First-principles data

monoclinic W₅TaTi₂ in C2/m, #12, (001) in-plane biaxial strain of +4.5%, no out-of-plane cell relaxation
functional: PBEsol
remark: without LO-TO splitting
highest Γ-point phonon frequency: 262 cm⁻¹

monoclinic CdCu₂SiSSe₃ in Cm, #8, uniaxially strained by +1.6% along [100]
functional: PBEsol
minimum optical phonon frequency ω_min at the Γ point (imaginary modes negative): 45.65 cm⁻¹